CaZrAsN (space group P4/nmm, tetragonal)
functional: DFT (r2SCAN)
net magnetic moment: 0.00 μB/atom

Si
functional: DFT-PBE
net magnetic moment: 0.00 μB/atom

CsNaPt (space group Pnma, orthorhombic)
functional: DFT-PBE
net magnetic moment: 0.00 μB/atom

Cs2CdI4 (space group C2221, orthorhombic)
functional: r2SCAN+rVV10
net magnetic moment: 0.00 μB/atom

FeCrO3 (space group C2/m)
functional: r2SCAN+U
net magnetic moment: 0.00 μB/atom

HfFe2Pd5 (space group P4/mmm, tetragonal)
functional: DFT (r2SCAN)
net magnetic moment: 0.90 μB/atom

Al3CrO6 (space group R3, rhombohedral)
functional: DFT-PBE
net magnetic moment: 0.00 μB/atom

PrRuTcO6 (space group P312, trigonal)
functional: DFT (r2SCAN)
remark: 4f moments left out
net magnetic moment: 0.00 μB/atom

RbAs (space group P212121, orthorhombic)
functional: r2SCAN+rVV10
net magnetic moment: 0.00 μB/atom

Rb4PbO4 (space group P-421c, tetragonal)
functional: DFT-PBE
net magnetic moment: 0.00 μB/atom

InGaTe2I2 (space group P3m1, trigonal)
functional: r2SCAN+rVV10
net magnetic moment: 0.00 μB/atom

Cs2O (space group Fm-3m, cubic)
functional: DFT-PBE
net magnetic moment: 0.00 μB/atom

YAgGa (space group C2/m)
functional: DFT (r2SCAN)
net magnetic moment: 0.00 μB/atom

C12N8S2 (space group Pnnm)
functional: r2SCAN+D4
net magnetic moment: 0.00 μB/atom

Li2Ta2Ir3Al (space group R3m)
functional: DFT-PBE
net magnetic moment: 0.00 μB/atom

GeTe (space group P213, cubic)
functional: r2SCAN+D4
net magnetic moment: 0.00 μB/atom

ZrCoH3 (space group Cmcm, orthorhombic)
functional: r2SCAN+rVV10
net magnetic moment: 0.00 μB/atom

FeTiO3 (space group Pnc2, orthorhombic)
functional: r2SCAN+U
net magnetic moment: 0.00 μB/atom

LiFePd2 (space group P4/mmm, tetragonal)
functional: DFT (r2SCAN)
net magnetic moment: 0.00 μB/atom

TiFeCoGa (space group F-43m, cubic)
functional: DFT (r2SCAN)
net magnetic moment: 0.00 μB/atom

PbCuF8 (space group P-1, triclinic)
functional: DFT-PBE
net magnetic moment: 0.00 μB/atom

BiI3 (space group P-31m, trigonal)
functional: r2SCAN+rVV10
net magnetic moment: 0.00 μB/atom

MnPd2O6 (space group Pm)
functional: r2SCAN+U
remark: the magnetic order is undecided
net magnetic moment: 0.33 μB/atom

ordered YGa0.5Al2.5 (space group Amm2, orthorhombic)
functional: DFT (r2SCAN)
net magnetic moment: 0.00 μB/atom

LuAgSe2 (space group I41md, tetragonal)
functional: r2SCAN+D4
net magnetic moment: 0.00 μB/atom

MgIrO3 (space group R-3, rhombohedral)
functional: r2SCAN+rVV10
remark: the magnetic order is undecided
net magnetic moment: 0.20 μB/atom

BaCoO2 (space group P21/c, monoclinic)
functional: r2SCAN+U
net magnetic moment: 0.00 μB/atom

CsFe2O3F (space group P6322, hexagonal)
functional: DFT (r2SCAN)
net magnetic moment: 0.00 μB/atom

NiMnSbO6 (space group P42nm, tetragonal)
functional: DFT (r2SCAN)
net magnetic moment: 0.44 μB/atom

LaCu2BS4 (space group Ama2, orthorhombic)
functional: DFT (r2SCAN)
net magnetic moment: 0.00 μB/atom

Cs2AgBiF6 (space group I4/m, tetragonal)
functional: r2SCAN+rVV10
net magnetic moment: 0.00 μB/atom

tetragonal PtO
functional: rev-vdW-DF2
net magnetic moment: 0.00 μB/atom